- CrP3O9 [P21/c], at 300 K: r2SCAN+U lattice thermal conductivity (a) 1.8 W/(m K), lattice thermal conductivity (b) 2.0 W/(m K), lattice thermal conductivity (c) 2.2 W/(m K)